Simulation summary

- monoclinic SnGeSb4Te8 (Cm), nanosheet, 1 layer: PBE+D3(BJ) mean distance to the nearest neighbour 2.970 Å, height between the outermost atoms 11.23 Å, lattice constant a 4.244 Å, lattice constant b 7.356 Å